DFT results

## m-HfO2, hydrogen interstitial (H_i), lowest formation energy configuration for each q
r2SCAN meta-GGA results
remark: not checked against measurements
(-/+) charge transition level above the VBM: 3.24 eV
linear pressure coefficient of ε(+1/-1) − E_VBM: 13 meV/GPa
d[E_C − ε(+1/-1)]/dP: -8 meV/GPa

## the gas-phase dissociation WO(OH)2⁻ → W(OH)2⁻ + O
ωB97M-V//ωB97X-D3(BJ) results
remark: not checked against measurements
dissociation energy at 0 K: 7.83 eV

## the gas-phase dissociative ionization e⁻ + InH(OH) → InH⁺ + OH + 2 e⁻
PBE0-D3(BJ)//ωB97X-D3(BJ) results
remark: not checked against measurements
thermochemical onset at 0 K: 10.32 eV

## Al-substituted Pbca Hf0.5Zr0.5O2 (antipolar orthorhombic), Al/(all cations) = 6.25%, compensating O vacancy site fraction = 1.56%, epitaxial constraint: polar phase (001), biaxial strain +2%, orientation of lowest energy for this phase, 1 SQS, Hf15Zr15Al2O63
r²SCAN+rVV10 results
remark: not checked against measurements
energy relative to the polar o-phase (Pca2_1) film: -1.7 meV per formula unit

## ZnO (space group P6_3mc) doped with 5.9×10²⁰ cm⁻³ of Al replacing 1.39% of the Zn atoms, neutral dopants arranged periodically, cell fixed to the undoped r2SCAN cell
r2SCAN meta-GGA results
remark: not checked against measurements
SOC correction to E_F − E_C in a rigid-band model of the pristine host at equal electron density: 0.000 eV

## TiSi2 (Fddd), Zn on Ti's site, rich limits set by the pure elements or spontaneous vacancies, ignoring other compounds
RPBE on r²SCAN geometries results
remark: not checked against measurements
heat of solution of bulk zinc at the Ti-rich limit: 3.43 eV
heat of solution of bulk zinc at the Si-rich limit: 1.89 eV

## tin-doped o-HfO2 (Pbcn), dopant content 12.5% of cation sites, zero pressure, one Hf28Sn4O64 SQS
HSE06 on r²SCAN+rVV10 geometries results
remark: not checked against measurements
energy difference from the polar Pca2_1 phase, E − E(Pca2_1): -50.6 meV per formula unit

## gas-phase reaction Al(iPr-amd)Cl2 → AlHCl2 + CH3CH(CH3)NC(CH3)NC(CH3)CH3, iPr-amd: N,N'-diisopropylacetamidinate
PBE0-D3(BJ) results
remark: a bond opens before this saddle, over an unknown barrier
imaginary-mode wavenumber at the first-order saddle point, sign dropped: 380 cm-1
TS C···H distance (bond cleavage): 1.768 Å
TS Al···N distance (bond cleavage): 3.035 Å
Al-H bond length in the transition state (forming bond): 1.622 Å

## a-InGaO (In:Ga = 1:2), O atom (bonded to 2 In and 1 Ga; 2.96 Å from the defect) at an O vacancy holding one H (charge -1; as H on metal; the missing O was bonded to 4 In; nearest metals In at 2.0 Å, In at 2.1 Å, In at 2.2 Å, In at 2.8 Å and Ga at 3.3 Å)
HSE06 on r²SCAN geometries results
remark: such values missed their lab check; a learned potential made the glass; metals trap two of the electrons, and in HSE06 such forms are almost never as stable as charge +1
C_Q(¹⁷O): 4.20 MHz

## β-phase Si3N4 (10-10) surface functionalized with NH2 at 4.5 groups/nm² and NH at 4.5 groups/nm², etch step (*N)3Si(NH2) + H2O(g) → (*N)3Si(OH) + NH3(g) (H2O replacing NH2), 1.32 nm² surface cell
r²SCAN+rVV10 results
new Si-O bond length in the product: 1.64 Å

## adsorbed iridium cluster of 6 atoms on clean MgO(100), minimum-energy piled-up or vertical arrangement
r²SCAN+rVV10 results
remark: the program warned about an electronic state
minimum intra-cluster Ir-Ir bond length: 2.35 Å
distance to the nearest surface O atom: 2.16 Å
net Bader charge of the cluster: -0.78 e
Hirshfeld-partitioned net spin moment on the supported cluster: 0.2 μB
adhesion energy relative to the free cluster frozen in its supported geometry (positive = bound): 5.28 eV

## He/1H-TaS2 (one He atom, pristine free-standing monolayer), physically adsorbed
rev-vdW-DF2 results
distance from the midplane of the sheet: 4.62 Å
AIM atomic charge q(He): -0.01 e
nearest-neighbor distance from guest He to sheet S: 3.56 Å
maximum displacement d_max of any atom in the sheet: 0.01 Å
total spin magnetic moment: 0.00 μB

## low-density a-InGaZnO4 (ρ = 5.53 g/cm³), O atom (bonded to 4 In at 2.13 to 2.43 Å), undefected host, quenched structure no. 3
LAK on r²SCAN geometries results
remark: such values missed their lab check; a learned potential made the glass
C_Q(¹⁷O): 3.17 MHz

## a-InZnO (In:Zn = 1:1), Zn atom (bonded to 4 O; 3.98 Å from the defect) at an O vacancy (charge 0; the missing O was bonded to 2 In and 2 Zn; nearest metals Zn at 1.6 Å, In at 2.0 Å, Zn at 2.1 Å, In at 2.3 Å and Zn at 3.4 Å)
HSE06 on r²SCAN geometries results
remark: such values missed their lab check; a learned potential made the glass; it may ionize in a larger cell
zinc-67 quadrupolar coupling C_Q: -25.0 MHz

## the reaction Ru(Me-amd)2* + O* → Ru(CH3NC(CH2)NCH3)(Me-amd)* + OH* on Ru(10-11), Me-amd: N,N'-dimethylacetamidinate
r²SCAN+rVV10//rev-vdW-DF2 results
remark: this method puts whole depositions too far uphill
Δ_rE for separately adsorbed species: 0.05 eV

## bare Mo(110) surface, tricarbonyl(cycloheptatriene)molybdenum adsorbed on a full inhibitor layer of (dimethylamino)trimethylsilane (bound by SiMe3(NMe2) → SiC5H14N* + ½ H2; 2.0 per nm²), less one molecule per cell,, 1.54 nm² supercell
transition-state theory on optB88-vdW//r²SCAN+rVV10 results
remark: not checked against measurements; the adsorbed molecule has taken so much charge that it has all but reacted; with estimated vibrations
Arrhenius activation energy of molecular desorption at 250 °C: 5.11 eV
log10 of the molecular desorption rate constant in s⁻¹ at 150 °C: -39.5
log10 of the molecular desorption rate constant in s⁻¹ at 250 °C: -27.9
log10 of the molecular desorption rate constant in s⁻¹ at 350 °C: -20.0